First-principles data

Compound	Symmetry	System	Theory	Remark	Calculated band gap [eV]	experiment
Pb6GaBi	R-3m	-	rev-vdW-DF2	-	0.00	-
Ni4Cu3In7	P3m1	at 10 GPa	PBEsol	doubtful	0.00	-
Cu$_{5}$In$_{3}$O$_{4}$	P2	-	r²SCAN	-	0.00	-
O$_{5}$Ta$_{2}$	I4/mmm	-	r²SCAN	-	2.11	O5Ta2 (phase not stated): band gap 4.2 eV (300 K)
chalcopyrite MgSiP2	I-42d	-	HSE06@PBE	-	1.93	band gap 2.03 eV (chalcopyrite, 298 K, pseudodirect, E perpendicular to c, photoconductivity)
matlockite-type ClFSr	-	-	GLLB-SC	-	10.15	-
Pb$_{2}$S$_{2}$SnTe	Imm2	-	AM05	doubtful: the gap is so narrow that the bands may be crossed or inverted	0.09	-
hexagonal La$_{2}$O$_{3}$	P-3m1	-	PBE0@PBE	-	6.47	band gap 5.4 eV
In2GaAlO6	Cm	biaxial ε_∥ = +1%, (001) plane	HSE06+D4	-	2.95	-
CaCuO2	P4/mmm	-	PBE+U	-	0.00	band gap 1.5 eV
ordered SnS$_{1.5}$Se$_{0.5}$	P3m1	at 1.5 GPa	PBE+D3(BJ)	-	0.00	-
In2GaP3	Cm	-1.5% biaxial strain in the (001) plane	PBE0@PBE	-	2.38	-